First-principles data

With PET-OMAD-S (machine-learned potential), we obtain for monoclinic Mo₄W (C2/m) a lowest optical phonon at the zone centre (negative if imaginary) of 137.1 cm⁻¹.

Calculations on orthorhombic Ag₂CdGeS₂Se₂ (Fmm2) with LDA yield a volume of 23.3 Å³ per atom.

With vdW-DF3-opt2, we obtain for Ni2CuIn (P4/mmm) a lowest optical phonon at the zone centre (negative if imaginary) of 120.0 cm⁻¹.

As measured, CaCN2 (R-3m) has a = 3.67, c = 14.85 Å (CsCl2I type) and a density of 2.29 g/cm³ (trigonal, 293 K). Calculations on rhombohedral calcium cyanamide (R3̄m) with r²SCAN yield a lattice constant a of 3.689 Å, a lattice constant c of 14.83 Å, a density of 2.284 g/cm³ and a mean distance to the nearest neighbour of 1.539 Å.

With PBEsol, we obtain for trigonal N₂TaV (P31m) a volume of 10.2 Å³ per atom.

With HSE06, we obtain for NbNiAs (P-62m) (remark: doubtful: it includes the strain energy of another functional's geometry) an energy of formation of -0.61 eV per atom.

With DD-RSH-CAM, we obtain for orthorhombic CuI₂Rb₃ (Immm) ((001) biaxial strain, ε = +0.5%) a computed band gap of 3.68 eV.

With RPA@r2SCAN, we obtain for cubic Al₄HfSc (F4̄3m) an energy of formation of -0.47 eV per atom.

With mBEEF, we obtain for hexagonal HfNSTi (P6₃mc) an energy of formation of -1.59 eV per atom.

With r2SCAN+rVV10, we obtain for monoclinic LuO₈Ta₂Y (P2) a volume of 11.9 Å³ per atom.

With r2SCAN+rVV10, we obtain for cubic Cu₄RuTi (F4̄3m) a volume of 12.4 Å³ per atom.

Calculations on tetragonal Al₂CaTe₄ (P4/nbm) ((001) biaxial strain, ε_∥ = +1%, ε_⊥ = 0) with TASK yield a computed band gap of 2.72 eV.

Calculations on tetragonal OSSb (I4/mmm) (uniaxial strain ∥ [110]: +2%) with LDA (VWN) yield a computed band gap of 0.00 eV.

Calculations on TaMoCN (Pmm2) with PET-OMat-S (machine-learned potential) yield a bulk modulus of 344 GPa.

With r²SCAN, we obtain for ZnSnTeO6 (P312) (remark: doubtful: two programs disagree under PBEsol) a birefringence (extraordinary less ordinary index) of -0.152.

Calculations on orthorhombic Ag₅Au₃V₂ (Amm2) with r²SCAN (remark: doubtful: the cells may be in different spin or electronic states, so their differences needn't come from the stated change) yield a density of states within about 0.4 eV of the Fermi level of 0.464 states/eV per atom and a highest zone-centre vibration of the computed cell of 219.1 cm⁻¹.